Calculated properties

[r²SCAN] tetragonal Na2GeMoN4 (space group I-4, No. 82), +0.8% axial strain in the [001] direction: strain energy = 0.158 meV/atom, uniaxial tensile stress (negative in compression) = 0.450 GPa
[PET-OMAD-S (machine-learned potential)] orthorhombic TiRh2 (space group Cmmm, No. 65), (001) plane strained biaxially by +1%: strain energy = 2.505 meV/atom, mean biaxial stress (tension positive) = 2.796 GPa
[HSE06] trigonal ordered Sn0.25Ge0.125Si0.625 (space group P3m1, No. 156), (0001) plane strained biaxially by -1.6%: strain energy = 7.099 meV/atom, mean biaxial stress (tension positive) = -3.058 GPa
[r2SCAN+D3(BJ)] rhombohedral Hf2TiSe6 (space group R-3, No. 148), (0001) plane strained biaxially by +1.5%: strain energy = 4.897 meV/atom, mean biaxial stress (tension positive) = 2.106 GPa
[PBEsol] shcherbinaite (divanadium pentoxide), (001) plane strained biaxially by +0.5%: strain energy = 0.489 meV/atom, mean biaxial stress (tension positive) = 1.273 GPa
[r²SCAN] hexagonal BeZn2STe2 (space group P6_3mc, No. 186), (11-20) plane strained biaxially by -3%: strain energy = 16.44 meV/atom, mean biaxial stress (tension positive) = -3.714 GPa
[r²SCAN] rhombohedral LaIrH6 (space group R-3m, No. 166), (11-20) plane strained biaxially by +2.4%: strain energy = 4.997 meV/atom, mean biaxial stress (tension positive) = 3.437 GPa
[EDIP (force field)] lonsdaleite elemental silicon, (0001) plane strained biaxially by -0.75%: strain energy = 1.568 meV/atom, mean biaxial stress (tension positive) = -1.690 GPa
[PBEsol] rhombohedral BeHgZn2S4 (space group R3m, No. 160), +0.75% axial strain in the [1-100] direction: strain energy = 0.259 meV/atom, uniaxial tensile stress (negative in compression) = 0.575 GPa
[PET-OMAD-S (machine-learned potential)] monoclinic Sn7Se2Te5 (space group C2/m, No. 12), [100]–[010] shear strain: +3%: strain energy = 4.191 meV/atom, shear stress = 1.509 GPa
[SevenNet-l3i5 (machine-learned potential)] rhombohedral CsWBr6 (cesium hexabromotungstate(V)) (space group R-3m, No. 166), (0001) plane strained biaxially by +3%: strain energy = 1.446 meV/atom, mean biaxial stress (tension positive) = 0.174 GPa
[PBEsol] monoclinic Ca5B3O9F (space group Cm, No. 8), +1.5% axial strain in the [010] direction: strain energy = 1.084 meV/atom, uniaxial tensile stress (negative in compression) = 1.869 GPa
[PBEsol] hexagonal germanium(IV) oxide, [1-100]–[11-20] shear strain: +2.25%: strain energy = 0.367 meV/atom, shear stress = 0.384 GPa
[r²SCAN] tetragonal PbTiO3 (space group P4mm), +1.5% shear strain between [110] and [001]: strain energy = 0.479 meV/atom, shear stress = 0.773 GPa
[r²SCAN] monoclinic PbCd3S4 (space group Cm, No. 8), (100) in-plane biaxial strain of +3%, no out-of-plane cell relaxation: strain energy = 13.88 meV/atom, mean biaxial stress (tension positive) = 2.660 GPa
[rVV10] monoclinic CoAsO4 (space group C2/m, No. 12), (100) plane strained biaxially by -1.2%: strain energy = 4.490 meV/atom, mean biaxial stress (tension positive) = -5.699 GPa